First-principles data

r2SCAN gives SmNb2N4 (Cmcm) a bulk elastic modulus of 252 GPa.
r²SCAN+rVV10 predicts that CuCd2InSe4 (Cm) has a bulk elastic modulus of 56 GPa.
r²SCAN+U predicts that monoclinic RbYMnWO₆ (P2₁) has a bulk elastic modulus of 70 GPa.
r2SCAN predicts that trigonal InSiS₃ (P-31m) has a bulk elastic modulus of 26 GPa.
r2SCAN gives cubic LaCu₃Ru₄O₁₂ (lanthanum copper ruthenium oxide) (Im-3) a bulk elastic modulus of 234 GPa.
r2SCAN gives rhombohedral Tb₄HgS₂ (terbium mercury sulfide) (R-3m) a bulk elastic modulus of 72 GPa.
r²SCAN+U gives Cu2CoO3 (Pmmn) a bulk elastic modulus of 114 GPa.
r2SCAN predicts that CsSb2F7 (C2/c) has a bulk elastic modulus of 18 GPa.
r2SCAN gives orthorhombic MgAlBO₄ (Pnma) a bulk elastic modulus of 180 GPa.
r2SCAN gives orthorhombic intermetallic Pd₅Al₃ (Pbam) a bulk elastic modulus of 175 GPa.
r2SCAN gives rhombohedral NaSr₆Nb(BO₃)₆ (R-3) a bulk elastic modulus of 61 GPa.
r2SCAN gives triclinic Ca₁₆Sn₁₅AsO₄₈ (P-1) a bulk elastic modulus of 165 GPa.
r2SCAN gives orthorhombic intermetallic TiAg₃ (Pmmn) a bulk elastic modulus of 107 GPa.
r2SCAN gives orthorhombic Ba₃LaMn₂O₈ (barium lanthanum manganese oxide) (Amm2) a bulk elastic modulus of 122 GPa.
r2SCAN predicts that rhombohedral Sr₂Hf₇O₁₆ (strontium hafnium oxide) (R-3) has a bulk elastic modulus of 197 GPa.
LDA gives Zr₂AlC MAX phase a bulk elastic modulus of 138 GPa.